single gas-phase pair of neutral Ca and V atoms, lowest electronic state found, relative to the separate atoms by scalar-relativistic MP2 (remark: not checked against measurements) => energy relative to the separated atoms at R = 1.3 Å 20.04 eV, energy relative to the separated atoms at R = 1.5 Å 8.497 eV, energy relative to the separated atoms at R = 2.4 Å 0.310 eV
single gas-phase pair of neutral Ir and Pb atoms, lowest electronic state found, relative to the separate atoms by scalar-relativistic MP2 (remark: not checked against measurements; lacks spin-orbit coupling, which matters here) => energy relative to the separated atoms at R = 1.2 Å 155.3 eV, energy relative to the separated atoms at R = 1.3 Å 100.2 eV, energy relative to the separated atoms at R = 1.4 Å 64.46 eV, energy relative to the separated atoms at R = 1.5 Å 40.11 eV, energy relative to the separated atoms at R = 1.6 Å 24.20 eV, energy relative to the separated atoms at R = 1.8 Å 6.732 eV
an isolated pair of neutral C and Bi atoms, lowest electronic state found, relative to the separate atoms by scalar-relativistic PBE0 (remark: not checked against measurements) => energy relative to the separated atoms at R = 0.2 Å 7898.2 eV, energy relative to the separated atoms at R = 0.25 Å 4933.4 eV, energy relative to the separated atoms at R = 0.3 Å 3235.8 eV, energy relative to the separated atoms at R = 0.35 Å 2195.5 eV, energy relative to the separated atoms at R = 0.4 Å 1545.3 eV, energy relative to the separated atoms at R = 0.45 Å 1121.0 eV
an isolated pair of neutral F and Bi atoms, lowest electronic state found, relative to the separate atoms by scalar-relativistic LDA (remark: not checked against measurements; lacks spin-orbit coupling, which matters here) => energy relative to the separated atoms at R = 1.5 Å 1.871 eV, energy relative to the separated atoms at R = 1.6 Å -1.494 eV, energy relative to the separated atoms at R = 1.8 Å -4.520 eV
single gas-phase pair of neutral Si and I atoms, lowest electronic state found, relative to the separate atoms by scalar-relativistic LDA (remark: not checked against measurements) => energy relative to the separated atoms at R = 2 Å -2.150 eV, energy relative to the separated atoms at R = 2.2 Å -3.650 eV
single gas-phase pair of neutral Cd and Ba atoms, lowest electronic state found, relative to the separate atoms by scalar-relativistic Hartree-Fock (remark: not checked against measurements) => energy relative to the separated atoms at R = 0.35 Å 9662.9 eV, energy relative to the separated atoms at R = 0.4 Å 6758.3 eV, energy relative to the separated atoms at R = 0.45 Å 4882.0 eV, energy relative to the separated atoms at R = 0.5 Å 3606.8 eV, energy relative to the separated atoms at R = 0.6 Å 2026.6 eV, energy relative to the separated atoms at R = 0.7 Å 1195.7 eV
single gas-phase pair of neutral I and Lu atoms, lowest electronic state found, relative to the separate atoms by scalar-relativistic ωB97M-V (remark: not checked against measurements) => energy relative to the separated atoms at R = 0.9 Å 453.2 eV, energy relative to the separated atoms at R = 1 Å 292.8 eV, energy relative to the separated atoms at R = 1.1 Å 193.9 eV, energy relative to the separated atoms at R = 1.2 Å 129.4 eV, energy relative to the separated atoms at R = 1.3 Å 87.48 eV, energy relative to the separated atoms at R = 1.4 Å 60.18 eV
single gas-phase pair of neutral Si and Br atoms, lowest electronic state found, relative to the separate atoms by scalar-relativistic Hartree-Fock (remark: not checked against measurements) => energy relative to the separated atoms at R = 1.8 Å 0.011 eV, energy relative to the separated atoms at R = 2 Å -2.001 eV
single gas-phase pair of neutral Mo and Cd atoms, lowest electronic state found, relative to the separate atoms by scalar-relativistic CCSD(T) (remark: not checked against measurements) => energy relative to the separated atoms at R = 1.5 Å 30.71 eV, energy relative to the separated atoms at R = 1.6 Å 21.20 eV, energy relative to the separated atoms at R = 1.8 Å 10.07 eV, energy relative to the separated atoms at R = 2 Å 4.500 eV, energy relative to the separated atoms at R = 2.2 Å 1.800 eV, energy relative to the separated atoms at R = 2.4 Å 0.528 eV
an isolated pair of neutral Ge and Kr atoms, lowest electronic state found, relative to the separate atoms by scalar-relativistic CCSD(T) (remark: not checked against measurements) => energy relative to the separated atoms at R = 0.8 Å 343.0 eV, energy relative to the separated atoms at R = 0.9 Å 213.4 eV, energy relative to the separated atoms at R = 1 Å 139.2 eV, energy relative to the separated atoms at R = 1.1 Å 93.42 eV, energy relative to the separated atoms at R = 1.2 Å 63.50 eV, energy relative to the separated atoms at R = 1.3 Å 43.35 eV
single gas-phase pair of neutral Be and Na atoms, lowest electronic state found, relative to the separate atoms by scalar-relativistic ωB97M-V (remark: not checked against measurements) => energy relative to the separated atoms at R = 0.25 Å 709.1 eV, energy relative to the separated atoms at R = 0.3 Å 498.7 eV, energy relative to the separated atoms at R = 0.35 Å 372.5 eV, energy relative to the separated atoms at R = 0.4 Å 281.3 eV, energy relative to the separated atoms at R = 0.45 Å 211.6 eV, energy relative to the separated atoms at R = 0.5 Å 159.4 eV
single gas-phase pair of neutral Zn and Nb atoms, lowest electronic state found, relative to the separate atoms by scalar-relativistic PBE0 (remark: not checked against measurements) => energy relative to the separated atoms at R = 1.3 Å 36.34 eV, energy relative to the separated atoms at R = 1.4 Å 24.34 eV, energy relative to the separated atoms at R = 1.5 Å 16.37 eV, energy relative to the separated atoms at R = 1.6 Å 10.97 eV, energy relative to the separated atoms at R = 1.8 Å 4.726 eV, energy relative to the separated atoms at R = 2 Å 1.755 eV
single gas-phase pair of neutral P and Cu atoms, lowest electronic state found, relative to the separate atoms by scalar-relativistic CCSD(T) (remark: not checked against measurements) => energy relative to the separated atoms at R = 1.1 Å 35.25 eV, energy relative to the separated atoms at R = 1.2 Å 21.98 eV, energy relative to the separated atoms at R = 1.3 Å 13.39 eV, energy relative to the separated atoms at R = 1.4 Å 7.682 eV, energy relative to the separated atoms at R = 1.5 Å 3.883 eV, energy relative to the separated atoms at R = 1.6 Å 1.405 eV
single gas-phase pair of neutral Rb and Pd atoms, lowest electronic state found, relative to the separate atoms by scalar-relativistic Hartree-Fock (remark: not checked against measurements) => energy relative to the separated atoms at R = 0.3 Å 10252.6 eV, energy relative to the separated atoms at R = 0.35 Å 6945.7 eV, energy relative to the separated atoms at R = 0.4 Å 4942.7 eV, energy relative to the separated atoms at R = 0.45 Å 3476.3 eV, energy relative to the separated atoms at R = 0.5 Å 2496.8 eV, energy relative to the separated atoms at R = 0.6 Å 1402.5 eV
single gas-phase pair of neutral Nb and Lu atoms, lowest electronic state found, relative to the separate atoms by scalar-relativistic ωB97M-V (remark: not checked against measurements) => energy relative to the separated atoms at R = 1.4 Å 31.82 eV, energy relative to the separated atoms at R = 1.5 Å 19.17 eV, energy relative to the separated atoms at R = 1.6 Å 11.15 eV, energy relative to the separated atoms at R = 1.8 Å 3.182 eV, energy relative to the separated atoms at R = 2 Å 0.162 eV, energy relative to the separated atoms at R = 2.2 Å -0.913 eV
single gas-phase pair of neutral Y and Sn atoms, lowest electronic state found, relative to the separate atoms by scalar-relativistic LDA (remark: not checked against measurements) => energy relative to the separated atoms at R = 0.3 Å 11380.5 eV, energy relative to the separated atoms at R = 0.35 Å 7812.0 eV, energy relative to the separated atoms at R = 0.4 Å 5398.6 eV, energy relative to the separated atoms at R = 0.45 Å 3829.0 eV, energy relative to the separated atoms at R = 0.5 Å 2813.3 eV, energy relative to the separated atoms at R = 0.6 Å 1625.1 eV